Simulation summary

According to r²SCAN+rVV10, an N atom (bonded to 2 C and Mo; 3.1 Å above the adsorbate-free surface's top heavy atom; one of 2 alike) of intact adsorbed Mo(NMe2)4 on amorphous Si₃N₄ (NH₂: 4.3 nm⁻², NH: 4.3 nm⁻²) (adsorbed at an areal density of 0.86/nm²) (remark: one small patch, and a learned potential made the glass; the surface is metastable, as it has a lower form; partly dissociated, with a bond stretched by over 18%; a bond of the surface opens) has a bonded N–C distance of 1.45 Å and a bonded N–Mo distance of 1.95 Å.
According to r²SCAN+rVV10, an N atom (in C2H6N; bonded to 2 C, and to Hf of the surface) of the adsorbed product of the step Hf(NMe2)4 → Hf(NMe2)3* + NMe2* on clean m-HfO₂(-111) (adsorbed at an areal density of 0.76/nm²) (remark: the product may have lower forms) has a bonded N–C distance of 1.45 Å, an adsorbate–surface N–Hf bond length of 2.08 Å and a height relative to the topmost heavy atom of the surface before adsorption of 1.3 Å.